r²SCAN gives Mn7Co3Ga2C2 [I4/mmm] a calculated density of 7.16 g cm⁻³, a cohesive energy (E_coh) of 4.26 eV per atom and an electronic density of states at the Fermi level N(EF) of 0.431 per eV per atom.
r2SCAN+U predicts that MnCrO(PO4) [No. 15] has a current spin polarization P (maximized over direction) of 0.0 %, a maximum altermagnetic splitting ΔE_max of 0.00 eV, an average altermagnetic spin splitting of 0.000 eV and an energy of the lowest non-altermagnetic order relative to the lowest altermagnetic order of -7.2 meV per magnetic atom.